{"compound": "tetragonal AlZnFe2", "space_group": "I-4m2", "system": "Cd incorporated on the Zn sublattice, 1/9 substitution", "method": "r2SCAN", "lattice parameter along the a axis [Å]": 3.667, "c-axis length [Å]": 7.683, "mean dopant–neighbour distance over the 12 closest atoms [Å]": 2.691, "relative change in mean atomic volume [%]": 1.606}
{"compound": "θ-Al2O3", "space_group": "C2/m", "system": "Cr incorporated on the Al sublattice (6-fold site), 1/12 substitution", "method": "HSE06", "lattice parameter along the a axis [Å]": 11.85, "unit cell dimension b [Å]": 2.922, "c-axis length [Å]": 5.626, "mean dopant–neighbour distance over the 6 closest atoms [Å]": 1.985, "relative change in mean atomic volume [%]": 1.213}
{"compound": "tetragonal GaTi2", "space_group": "I4/mmm", "system": "Si incorporated on the Ga sublattice, 1/9 substitution", "method": "r2SCAN", "lattice parameter along the a axis [Å]": 3.205, "c-axis length [Å]": 9.383, "mean dopant–neighbour distance over the 8 closest atoms [Å]": 2.719, "relative change in mean atomic volume [%]": -0.680}
{"compound": "orthorhombic ZnCu2Y", "space_group": "Pnma", "method": "r2SCAN", "lattice parameter along the a axis [Å]": 6.891, "unit cell dimension b [Å]": 4.111, "c-axis length [Å]": 9.360, "ρ_calc [g cm⁻³]": 7.048, "mean nearest-neighbour distance [Å]": 2.556, "closest atom–atom distance [Å]": 2.492}
{"compound": "rock-salt SnTe", "space_group": "Fm-3m", "system": "S substituting for Te, 1 in 16", "method": "r2SCAN", "remark": "doubtful: the cells may differ in a second way, such as a distortion that only some of them made, so their differences needn't come from the stated change", "lattice parameter along the a axis [Å]": 6.387, "mean dopant–neighbour distance over the 6 closest atoms [Å]": 3.130, "relative change in mean atomic volume [%]": 0.703}
{"compound": "cubic Ga2V3N", "space_group": "P4132", "system": "Cl incorporated on the N sublattice, 1/4 substitution", "method": "r2SCAN", "lattice parameter along the a axis [Å]": 6.667, "mean dopant–neighbour distance over the 6 closest atoms [Å]": 2.294, "relative change in mean atomic volume [%]": 5.110}
{"compound": "tetragonal RuCs4O4", "space_group": "I4/m", "method": "HSE06", "remark": "not the ground state", "lattice parameter along the a axis [Å]": 8.696, "c-axis length [Å]": 5.992, "ρ_calc [g cm⁻³]": 5.106, "mean nearest-neighbour distance [Å]": 2.282, "closest atom–atom distance [Å]": 1.885}
{"compound": "tetragonal Ni4IrSc5", "space_group": "P4/mmm", "method": "r2SCAN", "lattice parameter along the a axis [Å]": 3.157, "c-axis length [Å]": 15.85, "ρ_calc [g cm⁻³]": 6.850, "mean nearest-neighbour distance [Å]": 2.733, "closest atom–atom distance [Å]": 2.725}
{"compound": "orthorhombic BiGa3Pt4Sr2", "space_group": "C222", "system": "Zn incorporated on the Ga sublattice (4-fold site), 1/9 substitution", "method": "PBEsol", "lattice parameter along the a axis [Å]": 6.251, "unit cell dimension b [Å]": 6.321, "c-axis length [Å]": 10.48, "mean dopant–neighbour distance over the 4 closest atoms [Å]": 2.767, "relative change in mean atomic volume [%]": -0.251}
{"compound": "orthorhombic CaSr3O4", "space_group": "Cmmm", "system": "S incorporated on the O sublattice (next to 2 Ca and 4 Sr), 1/16 substitution", "method": "HSE06", "lattice parameter along the a axis [Å]": 7.253, "unit cell dimension b [Å]": 10.30, "c-axis length [Å]": 3.619, "mean dopant–neighbour distance over the 6 closest atoms [Å]": 2.740, "relative change in mean atomic volume [%]": 3.767}
{"compound": "orthorhombic SnBaO3", "space_group": "Imma", "system": "Ga incorporated on the Sn sublattice, 1/6 substitution", "method": "PBEsol", "lattice parameter along the a axis [Å]": 5.802, "unit cell dimension b [Å]": 8.218, "c-axis length [Å]": 5.797, "mean dopant–neighbour distance over the 6 closest atoms [Å]": 2.018, "relative change in mean atomic volume [%]": -1.351}
{"compound": "monoclinic HgBa2AsSb", "space_group": "P21/m", "method": "r2SCAN", "lattice parameter along the a axis [Å]": 8.123, "unit cell dimension b [Å]": 4.765, "c-axis length [Å]": 10.01, "ρ_calc [g cm⁻³]": 6.008, "mean nearest-neighbour distance [Å]": 2.872, "lattice parameter β (conventional cell) [deg]": 106.5}
{"compound": "elpasolite UNaCs2Cl6", "method": "PBEsol", "lattice parameter along the a axis [Å]": 10.85, "ρ_calc [g cm⁻³]": 3.849, "mean nearest-neighbour distance [Å]": 2.931, "mean nearest-neighbour (NN) distance of cesium for a coordination number of 12 [Å]": 3.835, "experiment": "a = 10.935 Å"}
{"compound": "cubic Rh2CoS4", "space_group": "Fd-3m", "method": "PBEsol", "lattice parameter along the a axis [Å]": 9.515, "experiment": "a = 9.8 Å (spinel)"}
{"compound": "hexagonal SnWS2Se2", "space_group": "P-6m2", "system": "Pb incorporated on the Sn sublattice, 1/4 substitution", "method": "r2SCAN+D3(BJ)", "lattice parameter along the a axis [Å]": 3.347, "c-axis length [Å]": 13.32, "mean dopant–neighbour distance over the 6 closest atoms [Å]": 2.859, "relative change in mean atomic volume [%]": -0.067}
{"compound": "VPd6Sb", "space_group": "P4/mmm", "method": "r2SCAN", "lattice parameter along the a axis [Å]": 3.950, "c-axis length [Å]": 7.905}